DFT results

optB88-vdW//rev-vdW-DF2 predicts that HCOOH* → COOH* + H* on EtCp-precovered Ir(111) (1.2 EtCp/nm²) (surface cell area 1.61 nm²) (remark: the same calculation in rev-vdW-DF2 missed its lab check on clean surfaces' barriers; the clean surface's cell may differ in width) has an energy of the transition state less that on the clean surface, both relative to the gas of 0.00 eV.